Calculated properties

[binary-encounter-Bethe (BEB) theory on G0W0 levels//ωB97X-D3(BJ)] gaseous Mo(iPrCp)2, name: bis(isopropylcyclopentadienyl)molybdenum (remark: not checked against measurements): total ionization cross section at an incident electron energy of 8 eV = 1.11 Å², total ionization cross section at an incident electron energy of 10 eV = 3.20 Å², total ionization cross section at an incident electron energy of 12 eV = 5.64 Å², total ionization cross section at an incident electron energy of 15 eV = 11.4 Å², total ionization cross section at an incident electron energy of 20 eV = 22.2 Å², total ionization cross section at an incident electron energy of 30 eV = 37.1 Å²
[binary-encounter-Bethe (BEB) theory on G0W0 levels//ωB97X-D3(BJ)] gaseous Nb(SH)2, name: bis(sulfanyl)niobium (remark: not checked against measurements): total ionization cross section at an incident electron energy of 8 eV = 0.0238 Å², total ionization cross section at an incident electron energy of 10 eV = 0.690 Å², total ionization cross section at an incident electron energy of 12 eV = 2.24 Å², total ionization cross section at an incident electron energy of 15 eV = 4.83 Å², total ionization cross section at an incident electron energy of 20 eV = 8.43 Å², total ionization cross section at an incident electron energy of 30 eV = 12.5 Å²
[binary-encounter-Bethe (BEB) theory on G0W0 levels//ωB97X-D3(BJ)] gaseous Ru(acac)3, name: tris(acetylacetonato)ruthenium (remark: not checked against measurements): total ionization cross section at an incident electron energy of 8 eV = 0.204 Å², total ionization cross section at an incident electron energy of 10 eV = 1.68 Å², total ionization cross section at an incident electron energy of 12 eV = 4.04 Å², total ionization cross section at an incident electron energy of 15 eV = 9.23 Å², total ionization cross section at an incident electron energy of 20 eV = 21.0 Å², total ionization cross section at an incident electron energy of 30 eV = 38.2 Å²
[binary-encounter-Bethe (BEB) theory on G0W0 levels//ωB97X-D3(BJ)] gaseous Co(NH2)(iPr-amd), name: amido(N,N'-diisopropylacetamidinato)cobalt (remark: not checked against measurements): total ionization cross section at an incident electron energy of 8 eV = 0.0615 Å², total ionization cross section at an incident electron energy of 10 eV = 0.773 Å², total ionization cross section at an incident electron energy of 12 eV = 1.88 Å², total ionization cross section at an incident electron energy of 15 eV = 4.97 Å², total ionization cross section at an incident electron energy of 20 eV = 11.9 Å², total ionization cross section at an incident electron energy of 30 eV = 22.2 Å²
[binary-encounter-Bethe (BEB) theory on G0W0 levels//ωB97X-D3(BJ)] gaseous Ru(dmpd)2, name: bis(2,4-dimethylpentadienyl)ruthenium (remark: not checked against measurements): total ionization cross section at an incident electron energy of 8 eV = 0.264 Å², total ionization cross section at an incident electron energy of 10 eV = 2.15 Å², total ionization cross section at an incident electron energy of 12 eV = 4.58 Å², total ionization cross section at an incident electron energy of 15 eV = 9.70 Å², total ionization cross section at an incident electron energy of 20 eV = 19.9 Å², total ionization cross section at an incident electron energy of 30 eV = 33.9 Å²
[binary-encounter-Bethe (BEB) theory on G0W0 levels//ωB97X-D3(BJ)] gaseous V(NEtMe)2, name: bis(ethylmethylamido)vanadium (remark: not checked against measurements): total ionization cross section at an incident electron energy of 8 eV = 0.363 Å², total ionization cross section at an incident electron energy of 10 eV = 1.58 Å², total ionization cross section at an incident electron energy of 12 eV = 2.94 Å², total ionization cross section at an incident electron energy of 15 eV = 5.83 Å², total ionization cross section at an incident electron energy of 20 eV = 11.9 Å², total ionization cross section at an incident electron energy of 30 eV = 20.6 Å²
[binary-encounter-Bethe (BEB) theory on G0W0 levels//ωB97X-D3(BJ)] gaseous AlH(nPr), name: hydrido(propyl)aluminium (remark: not checked against measurements): total ionization cross section at an incident electron energy of 8 eV = 0.107 Å², total ionization cross section at an incident electron energy of 10 eV = 0.544 Å², total ionization cross section at an incident electron energy of 12 eV = 1.19 Å², total ionization cross section at an incident electron energy of 15 eV = 2.87 Å², total ionization cross section at an incident electron energy of 20 eV = 6.01 Å², total ionization cross section at an incident electron energy of 30 eV = 10.1 Å²
[binary-encounter-Bethe (BEB) theory on Hartree-Fock orbitals with an ωB97M-V threshold] gaseous Ni(Me-amd)2, name: bis(N,N'-dimethylacetamidinato)nickel (remark: not checked against measurements; its ionization threshold is unsure): total ionization cross section at an incident electron energy of 8 eV = 0.291 Å², total ionization cross section at an incident electron energy of 10 eV = 1.03 Å², total ionization cross section at an incident electron energy of 12 eV = 1.93 Å², total ionization cross section at an incident electron energy of 15 eV = 4.08 Å², total ionization cross section at an incident electron energy of 20 eV = 9.75 Å², total ionization cross section at an incident electron energy of 30 eV = 18.9 Å²
[binary-encounter-Bethe (BEB) theory on G0W0 levels//ωB97X-D3(BJ)] gaseous Mo(C2H4)(CO)5, name: pentacarbonyl(ethylene)molybdenum (remark: not checked against measurements): total ionization cross section at an incident electron energy of 8 eV = 0.0362 Å², total ionization cross section at an incident electron energy of 10 eV = 1.05 Å², total ionization cross section at an incident electron energy of 12 eV = 2.16 Å², total ionization cross section at an incident electron energy of 15 eV = 3.97 Å², total ionization cross section at an incident electron energy of 20 eV = 9.03 Å², total ionization cross section at an incident electron energy of 30 eV = 17.3 Å²
[binary-encounter-Bethe (BEB) theory on G0W0 levels//ωB97X-D3(BJ)] gaseous V(NH2), name: amidovanadium (remark: not checked against measurements): total ionization cross section at an incident electron energy of 8 eV = 0.329 Å², total ionization cross section at an incident electron energy of 10 eV = 1.10 Å², total ionization cross section at an incident electron energy of 12 eV = 1.94 Å², total ionization cross section at an incident electron energy of 15 eV = 3.14 Å², total ionization cross section at an incident electron energy of 20 eV = 4.80 Å², total ionization cross section at an incident electron energy of 30 eV = 6.76 Å²
[binary-encounter-Bethe (BEB) theory on Hartree-Fock orbitals with an ωB97M-V threshold] gaseous MnCp(CO)(OH2), name: aqua(carbonyl)(cyclopentadienyl)manganese (remark: not checked against measurements; a ground state's spin is unsure): total ionization cross section at an incident electron energy of 8 eV = 0.351 Å², total ionization cross section at an incident electron energy of 10 eV = 1.20 Å², total ionization cross section at an incident electron energy of 12 eV = 2.19 Å², total ionization cross section at an incident electron energy of 15 eV = 3.59 Å², total ionization cross section at an incident electron energy of 20 eV = 6.96 Å², total ionization cross section at an incident electron energy of 30 eV = 12.6 Å²
[binary-encounter-Bethe (BEB) theory on G0W0 levels//ωB97X-D3(BJ)] gaseous In(tBu)3, name: tris(tert-butyl)indium (remark: not checked against measurements): total ionization cross section at an incident electron energy of 8 eV = 0.0731 Å², total ionization cross section at an incident electron energy of 10 eV = 0.973 Å², total ionization cross section at an incident electron energy of 12 eV = 2.15 Å², total ionization cross section at an incident electron energy of 15 eV = 6.29 Å², total ionization cross section at an incident electron energy of 20 eV = 15.7 Å², total ionization cross section at an incident electron energy of 30 eV = 29.0 Å²
[binary-encounter-Bethe (BEB) theory on Hartree-Fock orbitals with an ωB97M-V threshold] gaseous La(iPr-fmd)3, name: tris(N,N'-diisopropylformamidinato)lanthanum (remark: not checked against measurements): total ionization cross section at an incident electron energy of 8 eV = 0.561 Å², total ionization cross section at an incident electron energy of 10 eV = 1.96 Å², total ionization cross section at an incident electron energy of 12 eV = 3.66 Å², total ionization cross section at an incident electron energy of 15 eV = 9.33 Å², total ionization cross section at an incident electron energy of 20 eV = 24.0 Å², total ionization cross section at an incident electron energy of 30 eV = 46.4 Å²
[binary-encounter-Bethe (BEB) theory on G0W0 levels//ωB97X-D3(BJ)] gaseous ZnCp2, name: bis(cyclopentadienyl)zinc (remark: not checked against measurements): total ionization cross section at an incident electron energy of 8 eV = 0.0357 Å², total ionization cross section at an incident electron energy of 10 eV = 1.10 Å², total ionization cross section at an incident electron energy of 12 eV = 2.52 Å², total ionization cross section at an incident electron energy of 15 eV = 5.45 Å², total ionization cross section at an incident electron energy of 20 eV = 10.8 Å², total ionization cross section at an incident electron energy of 30 eV = 18.7 Å²
[binary-encounter-Bethe (BEB) theory on Hartree-Fock orbitals with an ωB97M-V threshold] gaseous Te(NH2)(OtBu), name: amido(tert-butoxo)tellurium (remark: not checked against measurements): total ionization cross section at an incident electron energy of 8 eV = 0.000697 Å², total ionization cross section at an incident electron energy of 10 eV = 0.663 Å², total ionization cross section at an incident electron energy of 12 eV = 1.37 Å², total ionization cross section at an incident electron energy of 15 eV = 3.07 Å², total ionization cross section at an incident electron energy of 20 eV = 7.02 Å², total ionization cross section at an incident electron energy of 30 eV = 13.0 Å²
[binary-encounter-Bethe (BEB) theory on G0W0 levels//ωB97X-D3(BJ)] gaseous SiMe(OMe)2, name: dimethoxo(methyl)silicon (remark: not checked against measurements): total ionization cross section at an incident electron energy of 8 eV = 0.0351 Å², total ionization cross section at an incident electron energy of 10 eV = 0.300 Å², total ionization cross section at an incident electron energy of 12 eV = 0.692 Å², total ionization cross section at an incident electron energy of 15 eV = 2.08 Å², total ionization cross section at an incident electron energy of 20 eV = 5.46 Å², total ionization cross section at an incident electron energy of 30 eV = 10.6 Å²
[binary-encounter-Bethe (BEB) theory on G0W0 levels//ωB97X-D3(BJ)] gaseous In(vinyl), name: vinylindium (remark: not checked against measurements): total ionization cross section at an incident electron energy of 8 eV = 0.0559 Å², total ionization cross section at an incident electron energy of 10 eV = 0.628 Å², total ionization cross section at an incident electron energy of 12 eV = 1.47 Å², total ionization cross section at an incident electron energy of 15 eV = 2.88 Å², total ionization cross section at an incident electron energy of 20 eV = 5.02 Å², total ionization cross section at an incident electron energy of 30 eV = 7.84 Å²
[binary-encounter-Bethe (BEB) theory on G0W0 levels//ωB97X-D3(BJ)] gaseous Mg(iPr-amd)2, name: bis(N,N'-diisopropylacetamidinato)magnesium (remark: not checked against measurements): total ionization cross section at an incident electron energy of 8 eV = 0.267 Å², total ionization cross section at an incident electron energy of 10 eV = 1.21 Å², total ionization cross section at an incident electron energy of 12 eV = 3.07 Å², total ionization cross section at an incident electron energy of 15 eV = 9.04 Å², total ionization cross section at an incident electron energy of 20 eV = 22.2 Å², total ionization cross section at an incident electron energy of 30 eV = 40.8 Å²
[binary-encounter-Bethe (BEB) theory on G0W0 levels//ωB97X-D3(BJ)] gaseous Ru(MeCp)H, name: hydrido(methylcyclopentadienyl)ruthenium (remark: not checked against measurements): total ionization cross section at an incident electron energy of 8 eV = 0.219 Å², total ionization cross section at an incident electron energy of 10 eV = 1.43 Å², total ionization cross section at an incident electron energy of 12 eV = 3.11 Å², total ionization cross section at an incident electron energy of 15 eV = 5.86 Å², total ionization cross section at an incident electron energy of 20 eV = 10.7 Å², total ionization cross section at an incident electron energy of 30 eV = 17.3 Å²
[binary-encounter-Bethe (BEB) theory on G0W0 levels//ωB97X-D3(BJ)] gaseous VMe4, name: tetramethylvanadium (remark: not checked against measurements): total ionization cross section at an incident electron energy of 8 eV = 0.00527 Å², total ionization cross section at an incident electron energy of 10 eV = 0.162 Å², total ionization cross section at an incident electron energy of 12 eV = 1.04 Å², total ionization cross section at an incident electron energy of 15 eV = 3.02 Å², total ionization cross section at an incident electron energy of 20 eV = 7.26 Å², total ionization cross section at an incident electron energy of 30 eV = 13.0 Å²
[binary-encounter-Bethe (BEB) theory on G0W0 levels//ωB97X-D3(BJ)] gaseous AlMe(OtBu), name: (tert-butoxo)(methyl)aluminium (remark: not checked against measurements): total ionization cross section at an incident electron energy of 8 eV = 0.108 Å², total ionization cross section at an incident electron energy of 10 eV = 0.468 Å², total ionization cross section at an incident electron energy of 12 eV = 1.13 Å², total ionization cross section at an incident electron energy of 15 eV = 3.15 Å², total ionization cross section at an incident electron energy of 20 eV = 7.76 Å², total ionization cross section at an incident electron energy of 30 eV = 14.2 Å²
[binary-encounter-Bethe (BEB) theory on Hartree-Fock orbitals with an ωB97M-V threshold] gaseous Ru(allyl)(CO), name: (allyl)(carbonyl)ruthenium (remark: not checked against measurements): total ionization cross section at an incident electron energy of 8 eV = 0.0364 Å²
[binary-encounter-Bethe (BEB) theory on G0W0 levels//ωB97X-D3(BJ)] gaseous Hf(OMe), name: methoxohafnium (remark: not checked against measurements): total ionization cross section at an incident electron energy of 8 eV = 1.21 Å², total ionization cross section at an incident electron energy of 10 eV = 2.68 Å², total ionization cross section at an incident electron energy of 12 eV = 3.91 Å², total ionization cross section at an incident electron energy of 15 eV = 5.54 Å², total ionization cross section at an incident electron energy of 20 eV = 7.76 Å², total ionization cross section at an incident electron energy of 30 eV = 10.2 Å²
[binary-encounter-Bethe (BEB) theory on G0W0 levels//ωB97X-D3(BJ)] gaseous Ru(CO)(CNMe), name: carbonyl(methyl isocyanide)ruthenium (remark: not checked against measurements; a ground state's spin is unsure): total ionization cross section at an incident electron energy of 8 eV = 0.524 Å², total ionization cross section at an incident electron energy of 10 eV = 1.85 Å², total ionization cross section at an incident electron energy of 12 eV = 3.11 Å², total ionization cross section at an incident electron energy of 15 eV = 5.15 Å², total ionization cross section at an incident electron energy of 20 eV = 8.87 Å², total ionization cross section at an incident electron energy of 30 eV = 13.9 Å²